Computed values

## PdNi5 [P-62m], on the lattice of MnNi5
PBEsol results
C13: 197.7 GPa
C33: 448.0 GPa
C44: 70.71 GPa
largest local spin magnetic moment μ_spin: 0.689 μ_B
isotropic Poisson ratio (VRH): 0.355
v_L (polycrystal): 6.199 km s⁻¹

## HgCoS2 [R-3m]
PBEsol results
C13: 40.34 GPa
C33: 121.3 GPa
C44: 10.27 GPa
isotropic Poisson ratio (VRH): 0.358
v_L (polycrystal): 3.694 km s⁻¹
polycrystalline transverse sound velocity: 1.736 km s⁻¹

## PtPdCuGa [P4mm]
PBEsol results
C13: 174.9 GPa
C33: 221.8 GPa
C44: 85.17 GPa
isotropic Poisson ratio (VRH): 0.358
v_L (polycrystal): 4.584 km s⁻¹
polycrystalline transverse sound velocity: 2.157 km s⁻¹

## Al₆P₂AsSb₃ [P3m1]
r2SCAN results
C13: 31.97 GPa
C33: 146.8 GPa
C44: 30.52 GPa
isotropic Poisson ratio (VRH): 0.261
theoretical Vickers hardness (H_v, empirical model): 5.736 GPa
v_L (polycrystal): 5.679 km s⁻¹

## titanium monoselenide [P6̄m2], constrained to the ZrSe lattice
PBEsol results
C13: 22.92 GPa
C33: 150.5 GPa
C44: 66.68 GPa
isotropic Poisson ratio (VRH): 0.127
v_L (polycrystal): 4.912 km s⁻¹
polycrystalline transverse sound velocity: 3.212 km s⁻¹

## Na2BeGeP2 [P3m1]
PBEsol results
C13: 12.71 GPa
C33: 64.30 GPa
C44: 8.62 GPa
median of the optical transition energies: 3.486 eV
isotropic Poisson ratio (VRH): 0.276

## AuBGeS4 [I-4]
r2SCAN results
C13: 58.65 GPa
C33: 95.78 GPa
C44: 4.20 GPa
isotropic Poisson ratio (VRH): 0.409
v_L (polycrystal): 4.033 km s⁻¹
polycrystalline transverse sound velocity: 1.585 km s⁻¹

## CsAuC2 [P42/mmc]
r2SCAN results
C13: 7.09 GPa
C33: 15.47 GPa
C44: 1.21 GPa
isotropic Poisson ratio (VRH): 0.313